Computed values

Compound	Space group	Case	Functional	Result
TlHgCl3	Pnma	(100) surface, 9.1 Å film	PBEsol	average distance from each atom to its closest neighbor 2.578 angstrom; separation of the film's two opposite outermost atomic planes 9.535 angstrom; shortest nearest-neighbor distance 2.278 angstrom
VSe₂	Cmce	atomically thin sheet, 2 layers	rVV10	average distance from each atom to its closest neighbor 2.525 angstrom; thickness d from the bottommost to the topmost atom 9.676 angstrom; avg. interlayer spacing 6.457 angstrom
MgHgZnTe₃ (010) surface	Cm	6.7 Å film	HSE06	average distance from each atom to its closest neighbor 2.679 angstrom; separation of the film's two opposite outermost atomic planes 4.992 angstrom; shortest nearest-neighbor distance 2.589 angstrom
Ti₆CoCu (100) surface	I4/mmm	10.5 Å film	r²SCAN	average distance from each atom to its closest neighbor 2.564 angstrom; separation of the film's two opposite outermost atomic planes 8.494 angstrom; shortest nearest-neighbor distance 2.349 angstrom
Rh4Ni	I4/mmm	(001) surface, 18.2 Å film	r²SCAN	average distance from each atom to its closest neighbor 2.596 angstrom; separation of the film's two opposite outermost atomic planes 16.22 angstrom; shortest nearest-neighbor distance 2.558 angstrom
okayamalite (Ca₂B₂SiO₇)	-	(100) face, 10.6 Å film	HSE06	average distance from each atom to its closest neighbor 1.590 angstrom; separation of the film's two opposite outermost atomic planes 9.511 angstrom; shortest nearest-neighbor distance 1.313 angstrom
HoAu₂Si₂ (100) surface	I4/mmm	4.2 Å film	PBEsol	average distance from each atom to its closest neighbor 2.591 angstrom; separation of the film's two opposite outermost atomic planes 2.179 angstrom; shortest nearest-neighbor distance 2.475 angstrom
K₂PbSnAs₂ (112̄0) surface	P3m1	6.3 Å film	HSE06	average distance from each atom to its closest neighbor 2.851 angstrom; separation of the film's two opposite outermost atomic planes 5.339 angstrom; shortest nearest-neighbor distance 2.555 angstrom